Calculated properties

formula & case & theory & remark & C_Q(¹⁷O) [MHz] & electric field gradient asymmetry parameter \\
\hline
amorphous InGaZnO$_4$ quenched at 270 K/ps & O atom (bonded to 1 In and 3 Zn; 3.31 Å from the defect) at an O vacancy holding two H (charge +2; as one H on metal and a hydroxyl; the missing O was bonded to 1 In, 1 Ga and 2 Zn; nearest metals Ga at 1.8 Å, In at 2.1 Å, Zn at 2.4 Å, Zn at 2.5 Å and In at 3.5 Å) & r²SCAN & such values missed their lab check; a learned potential made the glass & 2.69 & 0.74 \\